Simulation summary

Q: What does LAK on r2SCAN geometries give for an In atom (bonded to 6 O at 2.15 to 2.30 Å) in amorphous In-Ga-Zn oxide (In:Ga:Zn = 2:1:3) (defect-free, quenched sample 4) (remark: such values missed their lab check, which had only other elements; a learned potential made the glass)?
A: The C_Q(¹¹⁵In) is 158 MHz.

Task: estimate the r2SCAN+rVV10 result for the reaction GeH3CH3(g) → GeH2CH3* + H* (dissociative adsorption; GeH2CH3 goes to the Si rest atom and H to the Si adatom) at an adatom and the nearest rest atom (bare Si and bare Si) on adatom-reconstructed clean Si(111)-2×2 (surface supercell of 1.54 nm²).
Answer: product-state bond length of the newly formed Ge–Si bond 2.39 Å and product-state bond length of the newly formed H–Si bond 1.50 Å

Task: estimate the rev-vdW-DF2 with HSE06 band edges result for interstitial Ar in HfZrO4 (P21) (an ordered alloy, with the pure elements as reservoirs) (remark: a lower state may be missing; not checked against measurements).
Answer: formation energy (E_F = E_g/2) 6.70 eV and equilibrium charge state for a mid-gap Fermi level 0.00 e

Task: estimate the rev-vdW-DF2 result for atomic oxygen on the (110) surface of molybdenum precovered with 2.3 ethylcyclopentadienyl groups per square nanometer (A = 1.75 nm²).
Answer: total net Bader charge summed over the adsorbate atoms -1.10 e, change in surface work function after adsorption 0.05 eV and top harmonic vibrational frequency of the adsorbed species 509 cm⁻¹

Task: estimate the PBEsol on HSE06 geometries result for Mo incorporated on the Al sublattice (MoAl) in α-Al2O3 (R-3c, rhombohedral) (charge +1, spin 1, about C1 symmetry, nucleus: Mo with 6 O at 1.94 to 2.05 Å, part of the defect and with the most spin) (remark: not checked against measurements).
Answer: C_Q(⁹⁵Mo) -9.01 MHz

Q: What does r2SCAN+rVV10 give for Cu(111) with 0.25 ML of adsorbed C (remark: the added element's arrangement is assumed)?
A: The ε_d (surface-layer Cu, E_F = 0) is -3.10 eV.

Q: What does r2SCAN give for an O vacancy with added H near the interface of amorphous Al2O3 on β-Ga2O3(-201) (3.1 Å deep in a-Al2O3, measured from interface 1) (remark: one site in one model; a lower structure may be missing; the passivant doesn't stay bonded at the defect; includes a wider rearrangement of the stack; its depth differs with its charge; not checked against measurements)?
A: The binding energy (positive if bound) relative to interstitial H 5.3 Å into the amorphous Al2O3 (Fermi level at the VBM of β-Ga2O3) is -0.94 eV and the binding energy (positive if bound) relative to interstitial H 5.3 Å into the amorphous Al2O3 (Fermi level at mid-gap of β-Ga2O3) is -0.94 eV.

Q: What does rev-vdW-DF2 give for gaseous Fe(C8H9O2)2 (C8H9O2 has SMILES CCOC([O-])=C1C=CC=C1) (from the P21/c structure with 4 formula units per primitive unit cell)?
A: The permanent electric dipole moment (μ) is 2.22 D and the mean r(Fe–C) is 2.037 Å.